Simulation summary

Within SevenNet-l3i5 (machine-learned potential), MoTi2Se3Te3 (P3m1) (remark: doubtful: it includes the strain energy of another functional's geometry) is found to have a formation energy per atom of -0.77 eV per atom.